Computed values

r²SCAN predicts that ZnMn2WN4 (Pmn21) has a mean atomic volume of 12.5 Å³ per atom.

HSE06, on the structure from r2SCAN+U predicts that FeNbO4 (P21212) has an optical dielectric constant of 5.91.

GGA-PBEsol predicts that Zr2Nb2Zn (I4/mmm) has a ρ of 7.75 g/cm³, an E_compound − E_competing phases of 5 meV per atom and an electronic density of states at the Fermi level N(EF) of 1.08 per eV per atom.

HSE06+D3 gives As2S3 (P21/c) an E_f of -0.15 eV/atom. Experiment gives it a formation enthalpy of -96.2 kJ/mol (orpiment, 298.15 K).

r²SCAN gives V4NiB4 (Immm) (remark: the magnetic order is undecided) a maximum local magnetic moment of 0.25 Bohr magnetons, a magnetic polarization J of 0.00 T, an unsigned degree of spin polarisation at EF of 0.00 % and an E(lowest non-FM order) − E(FM) of -1 meV per magnetic atom.

isotropic Eliashberg theory in r2SCAN gives In3S4 (C2/m) (spin-orbit: if heavy) an isotropic Migdal–Eliashberg critical temperature of 3.0 K.

phonons alone in r2SCAN, at 300 K predicts that CoBe4 (I4/m) (spin-orbit: if heavy) has an intrinsic (phonon-limited) resistivity ρ at 300 K of 24.40 uOhm cm and an electron MFP at 300 K (r²SCAN, incl. SOC correction if any) of 6.1 nm.

r2SCAN+rVV10 predicts that the (001) surface of Be3H2F4 (C2) has an E_surf of 0.85 J m-2.